Calculated properties

- Si4 Ti1 V1 [F222], (110) slab, film 4.0 angstroms in thickness: DFT-LDA E_vac − EF 4.23 eV
- As2 Ni1 Sn1 [R3m], (11-20) slab, film 6.0 angstroms in thickness: DFT-LDA VBM depth below vacuum 4.65 eV
- Hf1 Se2 Te2 Zr1 [Pm], freestanding sheet, 3-layer-thick film: PBE+D3(BJ) (remark: doubtful) E_vac − EF 4.91 eV
- Cu1 Ru1 Ti1 W1 [P4mm], (110) slab, film 4.4 angstroms in thickness: AM05 E_vac − EF 3.76 eV
- orthorhombic NiGe [Pnma], (100) slab, film 10.7 angstroms in thickness: GGA-PBEsol average nearest-neighbor distance 2.343 Å, film thickness (nucleus to nucleus) 9.903 Å, minimum nearest-neighbour distance 2.307 Å
- CsGaS2-mC16: GGA-PBE formation energy from the elements -1.08 eV atom⁻¹
- C2 Nb1 Si1 [P63mc], substitutional Ta on the Nb site (Ta_Nb), 1/8 substitution: rVV10 N(E) within ~0.4 eV of EF 0.397 states/eV per atom
- rock-salt ZrN [Fm-3m], (001) slab, film 4.6 angstroms in thickness: PW91 (remark: doubtful: it includes the strain energy of another functional's geometry) E_surf 1.47 J/m2
- ordered Sc0.75Al0.25N [Cmmm]: r²SCAN calculated largest spacing between adjacent energy levels near the Fermi level 0.666 eV, calculated energy gap between occupied and unoccupied states 0.666 eV
- O1 P2 Si2 [Cmc21]: GGA-PBE electron effective mass 0.47 mₑ
- Cu2ZnSnS4 [I-42m]: GGA-PBEsol a 5.378 Å, cell length c 10.75 Å [measured: a = 5.427, c = 10.848 Å (kesterite, powder, X-ray diffraction)]
- M'-YTaO4 [P2/c], (010) surface, 16.3 Å film: GGA-PBEsol electron affinity 3.58 eV
- Co2 Rh1 [P-3m1]: PET-OMat-S (machine-learned potential) wavenumber of the lowest-lying optical phonon at the Brillouin zone centre (negative if imaginary) 108.7 cm^-1
- elpasolite Cs2NaYF6, substitutional S on the F site (S_F), dopant: S, 16.7%: r²SCAN average bond length at the dopant site (2 nearest neighbors) 2.718 Å, volume change per atom 13.60 %
- O6 Ta2 Zn1 [C2], (001) slab, film 17.5 angstroms in thickness: GGA-PBEsol E_surf 1.35 J/m2
- Cd5 Hg1 S3 Se2 Te1 [Pm]: GGA-PBE ρ_calc 5.454 g cm⁻³, average nearest-neighbor distance 2.616 Å, a 7.522 Å, b 4.352 Å, cell length c 10.64 Å, angle β between the conventional lattice vectors a and c 90.19 degrees
- CuPt-ordered GaAlAs2 [R3m], In substituting for Ga, 1 in 7: PET-OMAD-S (machine-learned potential) substitution energy E_sub 0.29 eV
- I3 Sb1 [P-31m], neutral I vacancy (V_I), 24-atom simulation cell: HSE calculated largest spacing between adjacent energy levels near the Fermi level 0.679 eV, calculated energy gap between occupied and unoccupied states 0.620 eV, total spin magnetic moment of the cell 1 Bohr magnetons, largest on-site spin moment 0.144 Bohr magnetons [measured: undoped I3 Sb1 (R-3): band gap = 2.3 eV]
- Hf2 N5 Ti2 Zr1 [C2/m], neutral N vacancy (V_N) (next to 2 Hf, 2 Ti and 2 Zr), 30-atom simulation cell: RPBE N(E) within ~0.4 eV of EF 0.409 states/eV per atom
- Hf1 N3 Zr2 [P-3m1], (10-10) slab, film 5.6 angstroms in thickness: GGA-PBE E_surf 2.45 J/m2
- CoCuAl [P3m1]: GGA-PBE wavenumber of the lowest-lying optical phonon at the Brillouin zone centre (negative if imaginary) 105.5 cm^-1
- hexagonal WN [P-6m2], (11-20) slab, film 8.5 angstroms in thickness: GGA-PBEsol average nearest-neighbor distance 2.120 Å, film thickness (nucleus to nucleus) 6.966 Å, minimum nearest-neighbour distance 2.082 Å
- GeSi3 [Fmm2], As substituting for Ge, 1 in 8: r²SCAN (remark: doubtful: it includes the strain energy of another functional's geometry) substitution energy E_sub 0.36 eV
- tetragonal SiS2 [I-42d], (110) slab, film 11.4 angstroms in thickness: GGA-PBE calculated band gap Eg 2.46 eV
- Br2 Co1 Cr1 S2 [Pmm2], freestanding sheet, thickness 1 layer: DFT-LDA (remark: doubtful) N(E) within ~0.2 eV of EF 0.306 states/eV per atom, degree of spin polarisation around EF 18.25 %
- C6 Li1 [P6/mmm], (10-10) slab, film 11.2 angstroms in thickness: GGA-PBE E_vac − EF 5.50 eV
- ZnTiO2Cl2, S substituting for Cl (next to 2 Ti) in a sheet, 1 in 8: GGA-PBE substitution energy E_sub 2.44 eV
- rock-salt AgCl [Fm-3m], neutral Ag vacancy (V_Ag), Ag-rich limit, 32-atom supercell: GGA-PBEsol formation enthalpy 0.10 eV
- P2 Ru2 Y1 [I4/mmm], (100) slab, film 4.0 angstroms in thickness: r2SCAN+SOC N(E) within ~0.2 eV of EF 0.668 states/eV per atom
- As1 B1 [P-6m2], freestanding sheet, 2-layer-thick film: HSE06@PBE calculated band gap Eg 1.10 eV [measured: bulk As1 B1 (zincblende, F-43m): band gap = 1.82 eV]
- Al1 As1 Ga1 P1 [Pmm2], substitutional In on the Al site (In_Al), 1/8 substitution: DFT-LDA substitution energy E_sub 0.81 eV
- Ba1 Nb2 O6 Pb1 [P4/mmm]: GGA-PBEsol N(E) within ~0.4 eV of EF 0.302 states/eV per atom